Calculated properties

When Ba3Sc2ZrO9 (P-3m1) (+4.5% biaxial (11-20) strain at constant perpendicular cell length) is calculated with PBEsol (remark: without LO-TO splitting), the highest optical phonon frequency at Γ is 620 cm-1.
When Sr2HfAlO6 (Fm-3m) is calculated with HSE12+SOC, the density of states N(E) averaged over approximately EF ± 0.2 eV is 0.345 states/eV per atom.
We ran PBEsol on Cs4Cd2Se3S (Cm) and found that its polycrystalline transverse sound velocity is 1.178 km s⁻¹ and its θD^el is 119.0 K.
When AlAs (F-43m) is measured, the smallest direct gap is 3.02 eV (298 K, at zone centre). We ran HSE06 on wurtzite AlAs and found that its calculated min. direct gap is 2.541 eV.